HSE06+SOC run on As₄CdIn₄Se [R3m, rhombohedral] finished: intrinsic a-axis conductivity per unit relaxation time (σa/τ) at room temperature = 0.0011 ×10¹⁸ per Ω m s, intrinsic a-axis conductivity per unit relaxation time (σa/τ) at T = 600 K = 0.085 ×10¹⁸ per Ω m s, intrinsic a-axis conductivity per unit relaxation time (σa/τ) at T = 900 K = 0.43 ×10¹⁸ per Ω m s, intrinsic σ/τ along c at room temperature = 0.00081 ×10¹⁸ per Ω m s, intrinsic σ/τ along c at 600 K = 0.066 ×10¹⁸ per Ω m s, intrinsic σ/τ along c at 900 K = 0.35 ×10¹⁸ per Ω m s